Simulation summary

We ran ωB97M-V//ωB97X-D3(BJ) on Br⁺ fragment ion production via e⁻ + SiClBrI → SiClI + Br⁺ + 2e⁻ in the gas phase (remark: not checked against measurements) and found that its thermochemical threshold at 0 K is 13.75 eV.